Al3IrRh2 [P4/mmm] by PET-MAD-S 1.6 (machine-learned potential) (remark: without LO-TO splitting) => top zone-centre optical mode 397 cm-1
CoHf6Pd2 [Amm2] by PBEsol (remark: without LO-TO splitting) => top zone-centre optical mode 233 cm-1
Cd2PbSeTe2 [Cm] by PBEsol (remark: without LO-TO splitting) => top zone-centre optical mode 180 cm-1
LaO2TeY [I4mm] by PBEsol (remark: without LO-TO splitting) => top zone-centre optical mode 466 cm-1
GeSi5VW2 [Fmm2] by PBEsol (remark: without LO-TO splitting) => top zone-centre optical mode 426 cm-1
Zn3SeTe2 [P63mc] by PBEsol (remark: without LO-TO splitting) => top zone-centre optical mode 230 cm-1
Al2AsIn2Sb3 [P3m1] by MACE-MPA-0 (machine-learned potential) (remark: without LO-TO splitting) => top zone-centre optical mode 318 cm-1
C2N2Nb3Ta [P-6m2] by PBEsol (remark: without LO-TO splitting) => top zone-centre optical mode 740 cm-1